{"formula": "Rb3PaSe4", "sg": "Cmmm", "xc": "hybrid DFT (HSE06)", "theoretical energy gap [eV]": 2.20}
{"formula": "Rb₂PtI₄Br₂", "sg": "I4/mmm", "xc": "r2SCAN+rVV10", "volume per atom [Å^3/atom]": 36.3}
{"formula": "Ti2O2F3", "sg": "Cc", "xc": "r2SCAN+U", "Ti 3d PDOS per atom integrated over occupied states": 1.9, "VBM-referenced center of mass of the occupied Ti 3d partial DOS [eV]": -4.72, "O 2p PDOS per atom integrated over occupied states": 4.9, "VBM-referenced center of mass of the occupied O 2p partial DOS [eV]": -4.71, "F 2p PDOS per atom integrated over occupied states": 5.6, "VBM-referenced center of mass of the occupied F 2p partial DOS [eV]": -5.86}
{"formula": "NiCuZn", "sg": "Imm2", "xc": "DFT (r2SCAN)", "formation energy per atom [eV per atom]": -0.11}